Computed values

| Crystal | Symmetry | Case | Method | Result |
|---|---|---|---|---|
| Ruddlesden-Popper Ba₂ZrO₄ | I4/mmm | lutetium incorporated on the barium sublattice (Lu_{Ba}), 1 out of 10 | GGA-PBEsol | substitution energy E_sub 0.95 eV |
| rhombohedral CsNa₂Bi | R3̄m | neutral hydrogen interstitial (Hᵢ), 32 atoms per supercell | r²SCAN+rVV10 | calculated largest gap near E_F 0.545 eV; calculated energy separation between the highest filled and lowest empty states 0.000 eV |